First-principles data

binary-encounter-Bethe (BEB) theory on Hartree-Fock orbitals with an ωB97M-V threshold run on gaseous GaH2(SMe), name: dihydrido(methanethiolato)gallium (remark: this method missed its lab check) finished: maximum total EI cross section = 10.4 Å²
HISS run on K interstitial near the Si4O5N2–Si(001) interface, 0.3 Å into the Si from interface 2, bonded to 1 H + 2 N + 6 O at charge +1, bonded to 1 H + 2 N + 2 O + 2 Si at charge -1 (remark: one site in one model; one charge is only metastable; includes a wider rearrangement of the stack; the same calculation in HSE06 missed its lab check) finished: thermodynamic transition level ε(0/-1) relative to the Si valence band maximum = 1.45 eV
LAK on r2SCAN geometries run on Ga-Zn-O in the amorphous phase (Ga:Zn at. ratio 1:1), O atom (bonded to 1 Ga and 3 Zn at 1.84 to 2.20 Å), defect-free, melt-quenched sample 8 (remark: such values missed their lab check; a learned potential made the glass; the sign means little, as η is near 1) finished: C_Q (e²qQ/h) of ¹⁷O = -3.11 MHz
rev-vdW-DF2 run on NO* → N* + O* on Al-terminated Ni2Al3(10-11) (remark: this method missed its lab check) finished: barrier height from the adsorbed reactant to the transition state = 0.05 eV
DFT-HSE06 run on C (Fd-3m), Zn on C's site, charge -1, spin 1/2, about C3v symmetry, nucleus: C with 4 C at 1.53 to 1.54 Å, 3.73 Å from the atom with the most spin, mean of 3 alike finished: ¹³C Fermi contact term a = 4.78 MHz, axial component b of the carbon-13 hyperfine tensor (A∥ = a + 2b) = 1.13 MHz, atomic spin population (Voronoi partitioning) = 0.007 electrons, s-orbital spin population in the atom's PAW sphere = 0.001 electrons, p-orbital spin population in the atom's PAW sphere = 0.004 electrons
DFT-PBEsol run on single Ag atom adsorbed at the B step edge (triangular microfacet) of Rh(111) finished: shortest distance to an Rh atom at the bottom of the step = 2.72 Å, adatom Bader charge at the step's foot = 0.08 e, magnitude of the Hirshfeld-partitioned spin moment at the step foot = 0.00 μB
HSE06 + transition-state theory with a kT/h prefactor run on an O vacancy near the interface of GeO2 on Ge(001), 1.9 Å into the amorphous GeO2 from interface 1, total charge 0, reaction: Ge-Ge + H2O → Ge-OH + H-Ge (remark: one path at one site in one model; may include a change elsewhere in the stack; more than one step, with one saddle converged; not checked against measurements) finished: log10(kf/s⁻¹) with zero-point energy correction at 125 °C = -8.3, log10(kf/s⁻¹) with zero-point energy correction at 400 °C = 0.6
DFT-r2SCAN run on β-Ga2O3, pair made of Ge incorporated on the Ga sublattice and Ca incorporated on the Ga sublattice, 0 charge state, on two gallium sites, the first with 6 oxygen neighbors at 1.94–2.07 Å, the second with 4 at 1.84–1.87 Å (remark: such values missed their lab check) finished: initial-state ΔEB(O 1s), defective minus perfect crystal, for a single atom 3.4 Å from the defect centre (lower signed value of 2 site types there) = -0.83 eV, initial-state O 1s core-level binding energy shift relative to the pristine crystal for an atom 3.4 Å from the defect center (higher value of 2 inequivalent site types at that distance) = -0.55 eV, initial-state O 1s BE shift vs. pristine bulk (one atom, 3.8 Å from defect center) = -0.61 eV, initial-state O 1s BE shift vs. pristine bulk (one atom, 4.9 Å from defect center) = 0.09 eV
DD-RSH-CAM run on HfZrO4 (#4), Mn incorporated on the Zr sublattice, ordered alloy (remark: less sure for a partly filled d or f shell; a charge may not be stable; this method missed its lab check) finished: (+/0) CTL above the VBM = 1.75 eV, (+/0) CTL below the CBM = 4.97 eV, (0/-) CTL above the VBM = 1.75 eV, (0/-) CTL below the CBM = 4.97 eV
HSE06 on r2SCAN geometries run on In-Ga-O in the amorphous phase (In:Ga at. ratio 1:2), O atom (bonded to 1 In and 3 Ga; to 1 In and 2 Ga without the defect; 3.81 Å from the defect) at an O vacancy (charge +2; the missing O was bonded to 3 In and 1 Ga; nearest metals Ga at 2.3 Å, In at 2.3 Å, In at 2.4 Å, In at 2.7 Å and Ga at 2.9 Å) (remark: such values missed their lab check; a learned potential made the glass; the sign means little, as η is near 1) finished: C_Q (e²qQ/h) of ¹⁷O = 3.18 MHz
DFT-r2SCAN run on oxygen vacancy near the SiO2/Si(001) interface, 1.3 Å into the amorphous SiO2 from interface 1, total charge 0, reaction: Si-Si + HF → Si-F + H-Si (remark: one path at one site in one model; only H's modes are counted; not checked against measurements) finished: ΔE_ZPE‡ (forward, H) = -0.135 eV, ZPE correction to Ea,fwd with D in place of H = -0.095 eV, ZPVE correction to the reverse reaction barrier with H = -0.109 eV, ΔZPE‡_rev (D) = -0.077 eV, change in reaction energy due to zero-point energy, for hydrogen = -0.026 eV, ZPE correction to the reaction energy (D) = -0.018 eV
RPBE + harmonic transition-state theory on rescaled r2SCAN geometries and vibrations run on hexagonal Os (#194), interstitial F (F_i) diffusion, parallel to [001], where diffusion is fastest (remark: not checked against measurements; most of the impurity would be trapped at vacancies, so a measured diffusivity would be lower; reaching this path from the most stable site may cost more) finished: common logarithm of the diffusion constant in m² s⁻¹ at 100 °C = -18.8, common logarithm of the diffusion constant in m² s⁻¹ at 400 °C = -13.2, common logarithm of the diffusion constant in m² s⁻¹ at 800 °C = -10.5, diffusion activation energy Q (from the slope of the Arrhenius plot at 400 °C) = 0.95 eV, common logarithm of the diffusion frequency factor D₀ in m²/s at 400 °C = -6.0
DFT-HSE06 run on rutile GeO2 (#136), pair made of Si incorporated on the Ge sublattice and As incorporated on the Ge sublattice, most stable configuration of each charge state (remark: not checked against measurements) finished: relaxation volume of the defect with charge +1, electron chemical potential at the VBM = -5.3 Å³, relaxation volume (charge state +1, electron reservoir at the CBM) = 3.2 Å³, formation energy shift per percent of tensile biaxial (001) strain, q = +1, at EF = EV = 65 meV/%, formation energy change per unit tensile strain under [100] uniaxial stress, q = +1, EF at the valence band maximum = 18 meV/%
RPBE//rev-vdW-DF2 run on dissociation of adsorbed Ru(acac)2(CO)2 into Ru(acac)(CO)2* and acac* on ruthenium(0001) bearing an Si precoverage of 12.6 nm⁻², 1.59 nm² cell, acac: acetylacetonate (remark: the layer has a lower arrangement that the search missed; the search may have missed a lower arrangement of the layer; the path may rise further; only an estimate, as no saddle converged) finished: energy of the activated complex relative to the reactant in the gas phase = 2.42 eV
DFT-HSE06 run on missing O atom near the interface of amorphous La2O3 with amorphous HfO2, d = 1.2 Å from interface 1 into a-La2O3, first shell 1 Hf / 3 La (remark: one site in one model; the glass itself may hold the carrier; this method missed its lab check) finished: unrelaxed trap level (0 → -1, initial-state geometry) above the valence band top of amorphous La2O3 = 4.93 eV, E_relax after vertical transition (0 → -1) = 0.60 eV, unrelaxed trap level (-1 → 0, initial-state geometry) above the valence band top of amorphous La2O3 = 3.58 eV, E_relax after vertical transition (-1 → 0) = 0.75 eV, ΔQ between the relaxed geometries of charge states 0 and -1 = 4.6 amu^½ Å
rev-vdW-DF2//r2SCAN+rVV10 run on bare cubic TaN(100), distorted, reaction BH3 → BH2* + H* (dissociative adsorption), 1.54 nm² cell (remark: not checked against measurements; its electronic state is in doubt; the ideal slab's distortion is peculiar to this cell) finished: E_ads of the unreacted molecule (negative = bound) = -2.60 eV, reaction energy ΔE, separated reactants → product, at the most favorable site found = -1.88 eV